polar orthorhombic ZrO2 (space group 29) with cation-site Er at 6.25% and compensating O vacancies on 1.56% of the O sublattice, biaxially strained (+2%) (111) film, one Zr30Er2O63 special quasi-random supercell, monodomain state, direction 1 the long axis and direction 3 the polar axis, with P measured from fluorite; r2SCAN+rVV10 (remark: not checked against measurements); stiffness matrix element C44: 74 GPa; stiffness matrix element C55: 53 GPa; stiffness matrix element C66: 89 GPa
polar orthorhombic (Pca21) HfO2 with La on 6.25% of the cation sites and compensating vacancies on 1.56% of the O sites, (001) film at -3% biaxial strain, one quasi-random Hf30La2O63 cell, single domain, axis 1 the long one and 3 along the polarization as counted from fluorite; LDA (remark: not checked against measurements); stiffness matrix element C44: 92 GPa; stiffness matrix element C55: 99 GPa; stiffness matrix element C66: 142 GPa
polar orthorhombic HfO2 (space group 29) with cation-site Cd at 3.12% and compensating O vacancies on 1.56% of the O sublattice, cell and ions relaxed to zero stress, single Hf31CdO63 SQS cell, single-domain state, 1 along the long axis, 3 along P measured from the fluorite phase; PBEsol (remark: not checked against measurements); stiffness matrix element C44: 85 GPa; stiffness matrix element C55: 85 GPa; stiffness matrix element C66: 121 GPa
polar orthorhombic HfO2 (space group 29) with cation-site Cd at 6.25% and compensating O vacancies on 3.12% of the O sublattice, cell and ions relaxed to zero stress, single Hf30Cd2O62 SQS cell, single-domain state, 1 along the long axis, 3 along P measured from the fluorite phase; r2SCAN+rVV10 (remark: not checked against measurements); stiffness matrix element C44: 86 GPa; stiffness matrix element C55: 84 GPa; stiffness matrix element C66: 118 GPa
La/Ta co-substituted Pca2₁ ZrO2 (La on 6.25% of cation sites, Ta on 6.25% of cation sites), biaxially strained (+2%) (001) film, one Zr28La2Ta2O64 special quasi-random supercell, monodomain state, direction 1 the long axis and direction 3 the polar axis, with P measured from fluorite; PBEsol (remark: not checked against measurements); stiffness matrix element C44: 72 GPa; stiffness matrix element C55: 54 GPa; stiffness matrix element C66: 85 GPa
polar orthorhombic (Pca21) HfO2, (111) film at -3% biaxial strain, single domain, axis 1 the long one and 3 along the polarization as counted from fluorite; r2SCAN (remark: not checked against measurements); stiffness matrix element C44: 101 GPa; stiffness matrix element C55: 107 GPa; stiffness matrix element C66: 151 GPa
polar orthorhombic (Pca21) ZrO2 with Ce on 12.5% of the cation sites, (111) film at 0% biaxial strain, one quasi-random Zr28Ce4O64 cell, single domain, axis 1 the long one and 3 along the polarization as counted from fluorite; r2SCAN (remark: not checked against measurements); stiffness matrix element C44: 79 GPa; stiffness matrix element C55: 72 GPa; stiffness matrix element C66: 105 GPa
polar orthorhombic Hf0.5Zr0.5O2 (space group 29) with cation-site Ca at 6.25% and compensating O vacancies on 3.12% of the O sublattice, biaxially strained (+2%) (111) film, one Hf15Zr15Ca2O62 special quasi-random supercell, monodomain state, direction 1 the long axis and direction 3 the polar axis, with P measured from fluorite; r2SCAN+rVV10 (remark: not checked against measurements); stiffness matrix element C44: 73 GPa; stiffness matrix element C55: 57 GPa; stiffness matrix element C66: 86 GPa
La/Nb co-substituted Pca2₁ Hf0.5Zr0.5O2 (La on 12.5% of cation sites, Nb on 12.5% of cation sites), cell and ions relaxed to zero stress, single Hf12Zr12La4Nb4O64 SQS cell, single-domain state, 1 along the long axis, 3 along P measured from the fluorite phase; PBEsol (remark: not checked against measurements; linear only in small strains); stiffness matrix element C44: 65 GPa; stiffness matrix element C55: 55 GPa; stiffness matrix element C66: 96 GPa
Hf0.5Zr0.5O2, polar orthorhombic phase (Pca21), biaxially strained (-1%) (011) film, one Hf16Zr16O64 special quasi-random supercell, monodomain state, direction 1 the long axis and direction 3 the polar axis, with P measured from fluorite; LDA (remark: not checked against measurements); stiffness matrix element C44: 92 GPa; stiffness matrix element C55: 102 GPa; stiffness matrix element C66: 143 GPa
La-doped polar orthorhombic (Pca2_1) ZrO2 with La on 6.25% of cation sites, compensating vacancies on 1.56% and uncompensated vacancies on 3.12% of the O sites, cell and ions relaxed to zero stress, single Zr30La2O61 SQS cell, single-domain state, 1 along the long axis, 3 along P measured from the fluorite phase; HSE06 (remark: not checked against measurements); stiffness matrix element C44: 83 GPa; stiffness matrix element C55: 69 GPa; stiffness matrix element C66: 102 GPa
polar orthorhombic ZrO2 (space group 29) with cation-site Cr at 12.5% and compensating O vacancies on 3.12% of the O sublattice, cell and ions relaxed to zero stress, single Zr28Cr4O62 SQS cell, single-domain state, 1 along the long axis, 3 along P measured from the fluorite phase; PBEsol (remark: not checked against measurements); stiffness matrix element C44: 68 GPa; stiffness matrix element C55: 63 GPa; stiffness matrix element C66: 91 GPa
polar orthorhombic (Pca21) HfO2 with Ti on 18.8% of the cation sites, cell and ions relaxed to zero stress, single Hf26Ti6O64 SQS cell, single-domain state, 1 along the long axis, 3 along P measured from the fluorite phase; r2SCAN+rVV10 (remark: not checked against measurements); stiffness matrix element C44: 88 GPa; stiffness matrix element C55: 75 GPa; stiffness matrix element C66: 127 GPa
polar orthorhombic (Pca21) ZrO2 with Ge on 6.25% of the cation sites, (001) film at +2% biaxial strain, one quasi-random Zr30Ge2O64 cell, single domain, axis 1 the long one and 3 along the polarization as counted from fluorite; PBEsol (remark: not checked against measurements); stiffness matrix element C44: 71 GPa; stiffness matrix element C55: 30 GPa; stiffness matrix element C66: 70 GPa
polar orthorhombic (Pca21) ZrO2 with Ti on 6.25% of the cation sites, biaxially strained (-2%) (111) film, one Zr30Ti2O64 special quasi-random supercell, monodomain state, direction 1 the long axis and direction 3 the polar axis, with P measured from fluorite; PBEsol (remark: not checked against measurements); stiffness matrix element C44: 82 GPa; stiffness matrix element C55: 91 GPa; stiffness matrix element C66: 128 GPa
polar orthorhombic (Pca21) Hf0.5Zr0.5O2 with Ge on 6.25% of the cation sites, biaxially strained (+1%) (001) film, one Hf15Zr15Ge2O64 special quasi-random supercell, monodomain state, direction 1 the long axis and direction 3 the polar axis, with P measured from fluorite; r2SCAN (remark: not checked against measurements); stiffness matrix element C44: 80 GPa; stiffness matrix element C55: 36 GPa; stiffness matrix element C66: 85 GPa